rev-vdW-DF2 gives Pb<sub>4</sub>STe<sub>3</sub> (Pm-3m, cubic) a G<sub>VRH</sub> of 24.95 GPa, a polycrystalline Young's modulus (Hill) of 62.46 GPa, a Poisson's ratio (Hill) of 0.252, a polycrystalline longitudinal sound velocity of 3.154 km s⁻¹, an aggregate shear-wave velocity V<sub>S</sub> of 1.816 km s⁻¹ and an elastic Debye temperature θ<sub>D</sub> of 185.1 K.

MACE-MPA-0 (machine-learned potential) gives Co<sub>3</sub>GeSi<sub>2</sub>Ti<sub>3</sub> (P-62m, hexagonal) a G<sub>VRH</sub> of 76.05 GPa, a polycrystalline Young's modulus (Hill) of 200.2 GPa, an elastic stiffness c11 of 265.0 GPa, an elastic stiffness c12 of 119.4 GPa, an elastic stiffness c13 of 158.1 GPa and an elastic stiffness c33 of 233.8 GPa.